DFT results

When RuHfSn2O6 in C2/m is calculated with SevenNet-l3i5 (machine-learned potential), the volume is 13.1 Å³ per atom.

When Al4Ni3Pt in R3 (-0.5% axial strain in the [0001] direction) is calculated with PBEsol, the volume is 12.7 Å³ per atom.

When ordered Si1.5Ge0.5C in P3m1 is calculated with rev-vdW-DF2, the volume is 13.9 Å³ per atom.

When ordered HgSe0.25Te0.75 in P-43m (-2.4% axial strain in the [111] direction) is calculated with Stillinger-Weber (force field), the volume is 32.0 Å³ per atom.